[transition-state theory on PBEsol with r²SCAN+rVV10's prefactor] single zirconium atom on the (111) face of gold (remark: the same calculation in r2SCAN+rVV10 missed its lab check on barriers; the adatom is metastable, as it's lower once it enters or rearranges the surface; the prefactor is assumed, and may be tenfold off): surface exchange rate per path for the adatom at 25 °C = 2.5e+06 s⁻¹, surface exchange rate per path for the adatom at 100 °C = 4.4e+07 s⁻¹, surface exchange rate per path for the adatom at 250 °C = 1.2e+09 s⁻¹, surface exchange rate per path for the adatom at 400 °C = 7.2e+09 s⁻¹
[transition-state theory on r²SCAN+rVV10] isolated Co adatom on Cu(100) with 25% Ir in the top layer (remark: not checked against measurements; the adatom is partly embedded, or the surface buckles under it; probably depends on the cell's size; the added element's arrangement is assumed; the prefactor is assumed, and may be tenfold off): surface exchange rate per path for the adatom at 25 °C = 20 s⁻¹, surface exchange rate per path for the adatom at 100 °C = 3800 s⁻¹, surface exchange rate per path for the adatom at 250 °C = 1.5e+06 s⁻¹, surface exchange rate per path for the adatom at 400 °C = 4.1e+07 s⁻¹
[transition-state theory on r²SCAN+rVV10] single adsorbed Al atom on Al(111) surface-alloyed with Pd to 25% of the top layer (remark: not checked against measurements; a lower route may have been missed; the added element's arrangement is assumed; the prefactor is assumed, and may be tenfold off): surface exchange rate per path for the adatom at 25 °C = 800000 s⁻¹, surface exchange rate per path for the adatom at 100 °C = 2e+07 s⁻¹, surface exchange rate per path for the adatom at 250 °C = 7.9e+08 s⁻¹, surface exchange rate per path for the adatom at 400 °C = 6.1e+09 s⁻¹
[transition-state theory on PBEsol with r²SCAN+rVV10's prefactor] a single Pt adatom on Mo(211) (remark: the same calculation in r2SCAN+rVV10 missed its lab check on barriers; the prefactor is assumed, and may be tenfold off): surface exchange rate per path for the adatom at 25 °C = 3.8e-13 s⁻¹, surface exchange rate per path for the adatom at 100 °C = 3.3e-08 s⁻¹, surface exchange rate per path for the adatom at 250 °C = 0.014 s⁻¹, surface exchange rate per path for the adatom at 400 °C = 18 s⁻¹